First-principles data

Compound	Space group	Case	Method	Result
trigonal Nb₃Mn₅Co₃Zn	P3m1, No. 156	-	BLYP	D(E) averaged from about 0.4 eV below to about 0.4 eV above EF 1.157 states/eV per atom; near-EF spin polarization -4.51 %; maximum spin magnetic moment on a single atom 0.859 Bohr magnetons
ScCrO4	Cmcm	-	r2SCAN	D(E) averaged from about 0.4 eV below to about 0.4 eV above EF 0.377 states/eV per atom; near-EF spin polarization 100 %; maximum spin magnetic moment on a single atom 1.038 Bohr magnetons; E − E(I41/amd) 28.73 meV/atom
hexagonal LaFe₃Ge₂	P6₃/mmc, No. 194	no spin	r2SCAN	D(E) averaged from about 0.4 eV below to about 0.4 eV above EF 1.377 states/eV per atom; total energy with respect to the ferromagnetically initialised solution 849.1 meV per Fe atom
tetragonal Ca₃Cu₂O₄Cl₂	I4/mmm, No. 139	-	rev-vdW-DF2	D(E) averaged from about 0.4 eV below to about 0.4 eV above EF 0.144 states/eV per atom
orthorhombic Ti₄CdAg	Pmmn, No. 59	-	HISS	D(E) averaged from about 0.4 eV below to about 0.4 eV above EF 0.431 states/eV per atom
Ti6C5S	C2/m	-	LDA	D(E) averaged from about 0.4 eV below to about 0.4 eV above EF 0.313 states/eV per atom
trigonal Ta₂HfGe₃C₆	P3m1, No. 156	-	r2SCAN	D(E) averaged from about 0.4 eV below to about 0.4 eV above EF 0.282 states/eV per atom; shear modulus (VRH average) 79.32 GPa; E_VRH 207.5 GPa; elastic stiffness constant C11 328.7 GPa; elastic stiffness constant C12 102.1 GPa; elastic stiffness constant C13 103.2 GPa
cubic InMn₄NiSe₈	F-43m, No. 216	-	optB88-vdW	D(E) averaged from about 0.4 eV below to about 0.4 eV above EF 0.752 states/eV per atom; near-EF spin polarization -8.44 %; maximum spin magnetic moment on a single atom 3.307 Bohr magnetons
Y2Ag2MgGa2	P1	P1 order	LDA	D(E) averaged from about 0.4 eV below to about 0.4 eV above EF 0.599 states/eV per atom
Pd3Au2Al	Cmmm	-	rMS-RPBEl	D(E) averaged from about 0.4 eV below to about 0.4 eV above EF 0.305 states/eV per atom
trigonal La₆Co₂Pd	P-31m, No. 162	P-31m order with 33% unlike pairs	r2SCAN	D(E) averaged from about 0.4 eV below to about 0.4 eV above EF 1.030 states/eV per atom; total energy with respect to the P-31m configuration with 67% unlike-atom pairs 14.93 meV/atom
orthorhombic HfCoSi	Pnma, No. 62	-	WC	D(E) averaged from about 0.4 eV below to about 0.4 eV above EF 0.676 states/eV per atom